Computed values

When Li₂Si₃O₇ (space group Cmc2₁) is calculated with r2SCAN+rVV10, the theoretical density is 2.52 g/cm^3, the signed distance to the hull of all other phases (positive above) is 22 meV/atom and the cohesive energy Ec is 6.02 eV per atom. We ran r²SCAN on NaNbTeS (space group P63mc) and found that its theoretical density is 5.32 g/cm^3, its signed distance to the hull of all other phases (positive above) is 56 meV/atom and its cohesive energy Ec is 4.23 eV per atom. We ran r²SCAN on Hf₂V₃Os (space group P6₃/mmc) and found that its theoretical density is 11.98 g/cm^3, its signed distance to the hull of all other phases (positive above) is 15 meV/atom, its cohesive energy Ec is 6.18 eV per atom and its N(EF) is 0.60 per eV per atom. When Ca₂BeGe₂O₇ (space group P4̄2₁m) is calculated with PBEsol, the theoretical density is 3.93 g/cm^3. When Th₃IrAl₅ (space group P6̄2m) is calculated with r²SCAN, the theoretical density is 8.52 g/cm^3, the cohesive energy Ec is 5.40 eV per atom and the N(EF) is 0.343 per eV per atom. We ran r2SCAN+rVV10 on InGaS₂ (space group R3m) and found that its theoretical density is 4.33 g/cm^3, its signed distance to the hull of all other phases (positive above) is 44 meV/atom and its cohesive energy Ec is 3.65 eV per atom. When HBO2 (space group Cc) is calculated with r2SCAN+D4, the theoretical density is 2.63 g/cm^3 and the signed distance to the hull of all other phases (positive above) is 39 meV/atom. Experiment gives HBO2 (cubic, P-43n) a density of 2.487 g/cm³ (single crystal). When NOF₃ (space group Pnma) is calculated with r2SCAN+D4, the theoretical density is 2.15 g/cm^3 and the signed distance to the hull of all other phases (positive above) is -126 meV/atom. We ran r²SCAN on Ba₃Cu₂(CN₂)N₂ (space group P4̄m2) and found that its theoretical density is 5.43 g/cm^3, its signed distance to the hull of all other phases (positive above) is 59 meV/atom and its cohesive energy Ec is 4.68 eV per atom. When Lu₂Sc₂NH₄ (space group P3̄m1) is calculated with PBE, the theoretical density is 6.82 g/cm^3, the signed distance to the hull of all other phases (positive above) is 48 meV/atom, the cohesive energy Ec is 4.26 eV per atom and the N(EF) is 0.18 per eV per atom. We ran r2SCAN+rVV10 on BaCaI₄ (space group P2/c) and found that its theoretical density is 4.37 g/cm^3, its signed distance to the hull of all other phases (positive above) is 41 meV/atom and its cohesive energy Ec is 3.64 eV per atom. We ran r²SCAN on Lu₃Ta₂N₅ (space group R3̄m) and found that its theoretical density is 13.42 g/cm^3, its signed distance to the hull of all other phases (positive above) is 17 meV/atom, its cohesive energy Ec is 7.06 eV per atom and its N(EF) is 0.02 per eV per atom.